DFT results

| crystal | method | lattice constant a [Å] | cell parameter along the c axis [Å] | D_calc [g/cm^3] | mean nearest-neighbor separation [Å] | smallest first-neighbour distance of oxygen [Å] | longest O bond length in the first coordination shell [Å] | measured |
|---|---|---|---|---|---|---|---|---|
| tetragonal HfO2 | PBE | 3.589 | 5.229 | 10.38 | 2.064 | 2.064 | 2.064 | HfO2 (phase not stated): density 10.108 g/cm³ (X-ray diffraction) |